First-principles data

An F atom (in F3Si; bonded to Si, and to Hf of the surface) of reacted SiF4 (split into F3Si (on Hf and O) and F (on Hf)) on pristine (001) facet of m-HfO2 (surface coverage 0.95 nm⁻²) was studied in HSE06 ΔSCF on r²SCAN+rVV10 geometries (remark: its lab check passed, but had no case like this; the surface is metastable, as it has a lower form; other products may be lower), where its BE(F 1s) relative to E_vac of the surface prior to adsorption (single-line experimental calibration) equals 693.99 eV.
Within DFT (PBEsol), rutile TiO2 with 1 Mg for Ti and 1 O vacancy in 8 formula units (lowest arrangement found, (101) film clamped to the lattice of SnO2, space group P1) (remark: not checked against measurements; for one orientation of the dopants; the film keeps a shear from its dopants' order) is found to have a strain applied to the film plane via the basal-plane lattice parameter (tension positive) of 3.46 % and an in-plane strain ε_∥ applied via c (> 0 for tension) of 8.01 %.